DFT (PBEsol) predicts that a (110) film of RuZr (around 11 Å in thickness) has an E_vac − EF of 4.2 eV.

WC gives a neutral vacancy on the Ti sublattice in a sheet of MgSnTe4Ti (28-atom simulation cell) (remark: doubtful) an E_vac − EF of 5.0 eV.

DFT (PBEsol) gives a Ge2LaPd2(100) slab [I4/mmm] (d_slab = 6.5 Å) an E_vac − EF of 4.0 eV.

DFT-LDA gives a sheet of Ge2SbScSe5 [P3m1] (N = 2 layers) (remark: doubtful) an E_vac − EF of 4.3 eV.

DFT (PBEsol) predicts that the (100) surface of Cu3Se2 [P-421m] (12.5 Å film) has an E_vac − EF of 5.5 eV.

DFT (PBEsol) gives a fluorite-type CoSi2(110) slab (d_slab = 9.4 Å) an E_vac − EF of 4.9 eV. Experiment gives CoSi2 (Fm-3m) a work function of 4.55 eV (polycrystal).

r2SCAN meta-GGA gives the (001) surface of monoclinic CuF2 [P21/c] (7.0 Å film) an E_vac − EF of 7.5 eV.

WC gives a rock-salt NZr(001) slab (d_slab = 15.9 Å) an E_vac − EF of 2.2 eV. In the lab, NZr (Fm-3m) shows a work function of 3.9 eV.

DFT (PBE) predicts that a (0001) film of Ag (about 14 Å thick, with In for the outermost Ag) has an E_vac − EF of 3.8 eV.

DFT-LDA predicts that the (11-20) surface of CoAl [P-6m2] (6.8 Å film) has an E_vac − EF of 4.2 eV.

DFT (PBE) predicts that a (111) film of NiSi2 (about 9 Å thick) has an E_vac − EF of 4.5 eV.

r2SCAN meta-GGA gives a sheet of C3PbSi3Sn (remark: doubtful) an E_vac − EF of 4.1 eV.

DFT (PBEsol) gives a CoPd(100) slab [Pmmn] (d_slab = 4.0 Å) an E_vac − EF of 4.7 eV.

DFT (PBE) predicts that a rock-salt AsIn(001) slab [Fm-3m] (d_slab = 11.5 Å) has an E_vac − EF of 4.5 eV. In the lab, AsIn (F-43m) shows a work function of 5.07 eV.

r2SCAN meta-GGA gives a Cl substitutional on Se (next to 1 Mo and 2 Ta) in a sheet of MoSe4Ta (1 in every 24 substituted) (remark: doubtful) an E_vac − EF of 5.5 eV.

DFT (PBEsol) gives a tetragonal Si2W(001) slab (d_slab = 7.8 Å) an E_vac − EF of 4.6 eV. Experimentally, Si2W (I4/mmm) has a work function of 4.7 eV (approximate mid-value of reported values).